{"formula": "InGaZnO4 in the amorphous phase", "case": "Ga atom (bonded to 4 O; 3.04 Å from the defect) at interstitial H (charge -1; as a hydroxyl; nearest metals Ga at 2.2 Å, Zn at 2.4 Å, Ga at 2.4 Å, In at 2.9 Å and Ga at 3.0 Å)", "xc": "LAK on r²SCAN geometries", "remark": "such values missed their lab check; a learned potential made the glass; metals trap two of the electrons, and in HSE06 such forms are almost never as stable as charge +1; includes a lasting rearrangement of the glass", "NQCC C_Q for Ga-71 [MHz]": -11.0}